When (Mg, Si)-codoped w-AlN with Mg on 8.33% and Si on 8.33% of cation sites ((0001) film at -2% biaxial strain, one quasi-random Al40Mg4Si4N48 cell) is calculated with LDA (remark: the same calculation in r2SCAN+rVV10 missed its lab check), the electromechanical coupling kt² is 4.5 %.
When one impact of a neutral 15 eV Ar atom on rearranged form of amorphous Si3N4 with NH2 and NH (incident along the normal, aimed at a point 0.1 Å from the highest Si atom, on a line that passes 0.60 Å from H 0.7 Å above the top and 0.66 Å from N at the top, slab at 0 K, depths below the host's highest atom, negative above it) is calculated with r²SCAN molecular dynamics (remark: the total energy wasn't well conserved; one trajectory, not a mean; a learned potential made the glass), the kinetic energy of the projectile (at 1.3 fs) is 15.01 eV, the kinetic energy of the projectile (at 8.8 fs) is 14.95 eV, the kinetic energy of the projectile (at 16.3 fs) is 14.13 eV, the kinetic energy of the projectile (at 24.8 fs) is 10.01 eV, the kinetic energy of the projectile (at 29 fs) is 7.22 eV and the kinetic energy of the projectile (at 36.1 fs) is 4.32 eV.